CoRuSe4 (space group P21/c) by Meep, on r²SCAN => wire-grid extinction ratio at 193 nm 18.6 dB, wire-grid transmittance at 193 nm 27 %
AlZnLa (space group C2/m, #12) by DFT (r2SCAN) => resistivity at 300 K of a square wire 8 nm wide in r2SCAN, with any correction for spin-orbit coupling 79.4 μΩ cm, Drude lifetime of the electrons at 300 K 15.5 fs, phonon-limited resistivity at 77 K by Ziman's formula in r2SCAN, with any correction for spin-orbit coupling 10.47 μΩ cm, plasma energy in r2SCAN 2.31 eV, rise of the phonon-limited resistivity with temperature at 300 K in r2SCAN, with any correction for spin-orbit coupling 0.357 % per K, ratio of the highest to the lowest resistivity by direction in r2SCAN, with any correction for spin-orbit coupling 1.57